Calculated properties

m-zirconia, interstitial carbon (Cᵢ), total magnetization (μB): 1 for q = -1, 0 for q = -2, metastable minimum for q = -2 by DD-r2SCAN + one-dimensional multiphonon theory with HSE06 coupling (remark: one charge is never the lowest (negative U); such values missed their lab check badly, and real capture can be far faster) -> direct non-radiative multiphonon capture cross-section for electrons at 300 K, defect initially in charge state -1 3.2e-18 cm²
layered hexagonal (held flat) GaN with Mg on 8.33% of the cation sites and Zr on 8.33% of the cation sites, clamped to the wurtzite phase's (0001) plane at -2% biaxial strain, one quasi-random Ga40Mg4Zr4N48 cell by r2SCAN+rVV10 (remark: not checked against measurements) -> film energy relative to the wurtzite-type film 543.4 meV per formula unit
bare hexagonal La2O3(0001), ordered monolayer of the alcohol C8H18O (R-OH → RO* + H*, R = octyl, H* on a surface anion), 3.74 molecules per nm², 2 per cell by r2SCAN+rVV10 on rev-vdW-DF2 geometries (remark: this kind of calculation missed its lab check; such changes were mostly too negative; includes a rearrangement of the surface) -> Φ_coated − Φ_uncoated (step in E_vac at zero band bending) -1.26 eV
hydroxyl-terminated α-Al₂O₃(0001) at a bridging OH coverage of 15.3 nm⁻², surface O atom (bonded to H and 2 Al, and to In of the adsorbate; donating 2 H bonds to O; 0.2 Å above the adsorbate-free surface's top heavy atom) beside intact adsorbed In(acac)3, adsorbed at an areal density of 0.73/nm² by r2SCAN ΔSCF on r2SCAN+rVV10 geometries (remark: its lab check passed, but had no case like this) -> binding energy E_b of the oxygen 1s level with respect to the vacuum level of the surface without adsorbates (calibrated to one measured line) 536.11 eV, binding energy offset of the oxygen 1s photoemission peak from the substrate's own peak 1.87 eV, O 1s XPS shift due to initial-state effects, measured from the substrate's own peak 1.77 eV, O 1s XPS shift due to final-state effects, measured from the substrate's own peak 0.10 eV